Q: What does PBEsol give for the (001) surface plane of Ti₂NbN₃ (I4/mmm) (12.9 Å thin film)?
A: The mean density of states in a window of roughly ±0.2 eV centred on EF is 0.477 states/eV per atom.

Q: What does PBE give for In₂Sn (C2/m)?
A: The mean density of states in a window of roughly ±0.2 eV centred on EF is 0.501 states/eV per atom and the Fermi velocity averaged over the Fermi surface is 11.69 10⁵ m/s.

Task: estimate the SCAN result for the (101̄0) surface plane of Fe2P-type Pt₂Ge (11.7 Å thin film).
Answer: mean density of states in a window of roughly ±0.2 eV centred on EF 0.285 states/eV per atom

Q: What does r2SCAN give for the (0001) surface plane of ω-Zr (8.3 Å thin film)?
A: The mean density of states in a window of roughly ±0.2 eV centred on EF is 1.366 states/eV per atom.